Computed values

HSE06+D3(BJ) gives In4Sn3PbTe4 (space group Pm) (with the lattice vectors of In4PbGe3Te4) a calculated smallest direct gap of 0.258 eV.

AM05 gives Si3GeSn2 (space group P3m1) (biaxial ε_∥ = -3%, (0001) plane) a DOS within ~0.4 eV of E_F of 0.202 states/eV per atom.

DFT (PBEsol) gives Y2Cu2Cd (space group Immm) (with the lattice vectors of La2Cu2Cd) a calculated VBM–CBM gap of 0.0 eV.

MACE-MPA-0+D3(BJ) (machine-learned potential) predicts that SrBa3Ti4O12 (space group Amm2) (remark: without LO-TO splitting) has a top zone-centre optical mode of 783 cm⁻¹.